{"compound": "O grain-boundary diffusion in fcc Ag along the Σ5 (210)[001] symmetric tilt boundary", "method": "RPBE", "remark": "the same calculation in r2SCAN missed its lab check", "segregation energy from its most stable site in bulk Ag (negative if bound) [eV]": -0.47}
{"compound": "bilayer of HfSSe (S-Hf-Se from the bottom) on HfSSe (Se-Hf-S from the bottom) in AcB AcB stacking", "system": "stacking sequence read from the bottom up, capital letters denote anions", "method": "LDA", "remark": "not checked against measurements", "energy relative to AcB CbA stacking [meV per unit cell]": -34.68, "interlayer spacing between the facing atomic planes [Å]": 2.813, "interlayer shear mode of rigid layers [cm-1]": 16.0, "interlayer breathing mode of rigid layers [cm-1]": 32.5}
{"compound": "SiH₃SiH₂(ads) on Rh(211) with an initial acetylacetonate coverage of 1.7 per nm²", "system": "1.78 nm² cell, acac: acetylacetonate", "method": "rev-vdW-DF2", "net Bader charge on the adsorbate [e]": 0.35, "work function change on adsorption [eV]": 0.03, "highest harmonic wavenumber of the adsorbate [cm-1]": 2185}
{"compound": "perovskite cell of 8 BaZrO₃ units with 1 of its barium atoms replaced by cadmium", "system": "no residual stress, S.G. Pm, a ≤ b ≤ c in the pseudocubic frame", "method": "r2SCAN+rVV10", "remark": "not checked against measurements; the cell is polar, so this may be a frozen ferroelectric's response; includes local shifts around the defects", "ionic polarization from formal charges [μC/cm²]": 9.5}